Crystal; System; Theory; Remark; IAO atomic charge of silicon in the electronic ground state [e]
HfO2/SiO2 bilayer on (001)-oriented Si0.75Ge0.25 epitaxially strained to the Si lattice; "Si atom (bonded to 4 O at 1.60 to 1.67 Å; 2.7 Å from the defect's centre; 2.4 Å into the amorphous SiO2 from the Si0.75Ge0.25/SiO2 interface at the channel's lower face) at interstitial H (charge +1; 2.8 Å into the amorphous SiO2 from the SiO2/HfO2 interface nearest the channel's lower face) in a stack"; HSE06; "one small model of the interface; the alloy is an ordered stand-in"; 1.82